Computed values

A Ga atom (bonded to 4 O at 1.81 to 1.90 Å) in low-density a-InGaZnO4 model with ρ = 4.75 g·cm⁻³ (no defects, quench #4) was studied in LAK on r2SCAN geometries (remark: such values missed their lab check; a learned potential made the glass), where its gallium-71 quadrupolar coupling C_Q equals 16.0 MHz. Within optB88-vdW//r2SCAN+rVV10, the reaction Mo(cht)(CO)3 → Mo(cht)(CO)2* + CO (Mo(cht)(CO)3 = tricarbonyl(cycloheptatriene)molybdenum) on amorphous SiO2 with 4.1 OH per nm² (1.45 nm² cell) (remark: r2SCAN+rVV10 missed its lab check on barriers; one patch of a glass that a learned potential made; the slab has a lower form) is found to have an activation barrier relative to the adsorbed state of 1.80 eV and a transition-state level, with the zero of energy at the separated reactants of 0.41 eV.